First-principles data

Within r2SCAN+rVV10, a 2-atom Ti cluster on TiN(111) capped by 1 ML NH occupying the N sites of the following layer (lowest form found, including any reaction with the surface) (remark: it reacts with the surface, and a lower structure may well be missing; an idealized termination) is found to have a cluster net spin magnetic moment from Hirshfeld analysis of 0.0 Bohr magnetons.